DFT results

Task: estimate the SCC-DFTB (tight binding) result for the (11-20) facet of Ag (elemental silver) [#166] (7.2 Å thick layer).
Answer: surface energy per unit area 1.24 J m-2
When Ag (Fm-3m) is measured, the mean surface energy is 1.14 J/m² (crystal-vapour).

Task: estimate the DFT-PBEsol result for the ordered Hf0.5Zr0.5O2 (010) surface [#11] (5.4 Å thick layer) (remark: doubtful: it includes the strain energy of another functional's geometry).
Answer: surface energy per unit area 1.81 J m-2

Task: estimate the BLYP result for the NiCoFe2 (110) surface [#123] (4.0 Å thick layer) (remark: doubtful: it includes the strain energy of another functional's geometry).
Answer: surface energy per unit area 1.46 J m-2

Task: estimate the PET-OMat-S (machine-learned potential) result for the pyrite iron diselenide (001) surface (5.7 Å thick layer).
Answer: surface energy per unit area 0.76 J m-2

Task: estimate the DFT-PBE result for the (10-10) surface of ZrTi2 [P6/mmm] (8.1 Å film) (remark: doubtful: it includes the strain energy of another functional's geometry).
Answer: surface energy per unit area 2.04 J m-2

Q: What does SevenNet-l3i5 (machine-learned potential) give for the α-cadmium(II) sulfate (100) surface [#31] (9.9 Å thick layer)?
A: The surface energy per unit area is 0.32 J m-2.

Q: What does DFT-PBEsol give for the (11-20) facet of BiSb (bismuth antimonide) [#160] (4.4 Å thick layer)?
A: The surface energy per unit area is 0.32 J m-2.

Task: estimate the DFT-PBEsol result for the ordered Ga0.75Al0.25As (11-20) surface [#156] (8.1 Å thick layer) (remark: doubtful: it includes the strain energy of another functional's geometry).
Answer: surface energy per unit area 0.65 J m-2